HSE06 predicts that cubic strontium difluoride in Fm-3m has a calculated direct band gap of 9.12 eV.